Computed values

1. Rb2TiCl4Br2(100) surface (I4/mmm, no. 139), t_film = 10.7 Å: HISS theoretical band gap 3.72 eV
2. NaCr5Se8 (C2/m, no. 12), neutral selenium-site vacancy (site 1 of 4), supercell of 28 atoms: r2SCAN (remark: doubtful: the cells may differ in a second way, such as a distortion that only some of them made, so their differences needn't come from the stated change) largest shift of a host atom 1.015 Å
3. WV2IrO8 (Imm2, no. 44): HSE06 density of states within about 0.4 eV of the Fermi level 0.002 states/eV per atom, largest spin moment on one atom 1.555 μB
4. ordered Ga0.6Al0.4P0.6Sb0.4 (Cm, no. 8), neutral phosphorus-site vacancy (site 1 of 2), relative to the pure elements, supercell of 30 atoms: PBEsol formation energy 3.15 eV
5. Mg3Au2In(110) surface (Pmc2_1, no. 26), t_film = 11.9 Å: PBEsol surface energy 1.09 J/m²
6. gadolinium phosphide (GdP), (001)-oriented slab, roughly 8 Å in thickness, outermost Gd sites occupied by La: PBEsol work function 3.20 eV
7. Si2Ge3C3 (Cm, no. 8): rev-vdW-DF2 theoretical band gap 0.51 eV
8. Pd4Ag (C2/m, no. 12), lithium substituting for palladium (next to 4 Ag and 8 Pd), sublattice concentration 1/28: r2SCAN substitution energy -1.02 eV
9. BaMgAu2Cd (C2): r2SCAN formation energy -0.62 eV per atom
10. Rh4Bi3PS4 (R3, no. 146): mBJ hole mass (harmonic mean over directions) 0.421 m_e, median energy of the optical transitions 2.495 eV
11. Tl2TeCl4Br2 (I4/m, no. 87): HSE06 density 4.750 g/cm³, mean distance to the nearest neighbour 2.763 Å, lattice constant a 7.324 Å, lattice constant c 10.92 Å, mean distance from Br to its nearest neighbour 2.710 Å
12. Sc3AlO6 (R-3), P substituting for O (site 2 of 2), 1 in 24: DD-r2SCANH theoretical gap between filled and empty levels 2.718 eV, net spin moment of the cell 1 μB, largest spin moment on one atom 0.474 μB
13. CaAs2 (Pnma), (010) surface, 7.6 Å film: PBEsol surface energy 0.60 J/m²
14. MgZn2Te3(100) surface (I-4m2, no. 119), t_film = 6.5 Å: r2SCAN surface energy 0.36 J/m²
15. Ru4Pt (P63/mmc), (10-10) surface, 4.7 Å film: r2SCAN work function 5.09 eV
16. cubic palladium diselenide, tungsten substituting for palladium, sublattice concentration 1/8: r2SCAN+SOC (remark: doubtful: it includes the strain energy of another functional's geometry) substitution energy 0.44 eV